{"compound": "NbCr6Sn3Ge3", "space_group": "P3m1", "method": "r²SCAN", "density [g/cm³]": 8.274, "mean distance to the nearest neighbour [Å]": 2.596, "lattice constant a [Å]": 5.115, "lattice constant c [Å]": 8.671, "mean distance from Ge to its 6 nearest neighbours [Å]": 2.622, "mean distance from Sn to its 6 nearest neighbours [Å]": 2.642}
{"compound": "SnAl2MgAs4", "space_group": "I-42m, No. 121", "method": "HSE06", "density [g/cm³]": 4.121, "mean distance to the nearest neighbour [Å]": 2.505, "lattice constant a [Å]": 5.848, "lattice constant c [Å]": 11.70, "mean distance from Al to its 4 nearest neighbours [Å]": 2.475}